InGaZnO₄ in the amorphous state, O atom (neighbours Zn at 2.05 Å (which has 5 O), In at 2.12 Å (5 O), In at 2.18 Å (5 O), In at 2.27 Å (5 O); 2.72 Å from the defect) at an O vacancy holding one H (charge +1; as H on metal; the missing O was bonded to 3 In and 1 Zn; nearest metals In at 2.1 Å, In at 2.3 Å, In at 2.4 Å, Zn at 2.4 Å and Zn at 3.0 Å) by HSE06 on r²SCAN geometries (remark: such values missed their lab check; a learned potential made the glass) → ¹⁷O QCC (C_Q) 1.53 MHz, quadrupole asymmetry parameter η 0.66
a-In-Zn-O (cation ratio In:Zn = 1:5), O atom (bonded to 2 In and 2 Zn at 1.98 to 2.24 Å), undefected host, quenched structure no. 1 by r²SCAN with semicore states (remark: such values missed their lab check; a learned potential made the glass) → ¹⁷O QCC (C_Q) -3.31 MHz
a-In-Zn-O (cation ratio In:Zn = 5:1), O atom (of a hydroxyl; neighbours Zn at 2.03 Å (which has 5 O), In at 2.15 Å (5 O), In at 2.30 Å (6 O); H at 0.966 Å; 0.97 Å from the defect) at an O vacancy holding two H (charge +2; as one H on metal and a hydroxyl; the missing O was bonded to 4 In and 1 Zn; nearest metals Zn at 2.0 Å, In at 2.3 Å, In at 2.6 Å, In at 2.7 Å and In at 2.8 Å) by r2SCAN (remark: such values missed their lab check; a learned potential made the glass) → ¹⁷O QCC (C_Q) -6.18 MHz, quadrupole asymmetry parameter η 0.40
a-In-Ga-O (cation ratio In:Ga = 3:1), O atom (bonded to 4 In at 2.18 to 2.33 Å), undefected host, quenched structure no. 1 by r²SCAN with semicore states (remark: such values missed their lab check; a learned potential made the glass) → ¹⁷O QCC (C_Q) 1.39 MHz